NaCu2InI6 [C2/m] by r2SCAN+rVV10 -> volume 33.2 Å³ per atom
CaCO2(SO4) [C2] by r2SCAN meta-GGA -> volume 15.0 Å³ per atom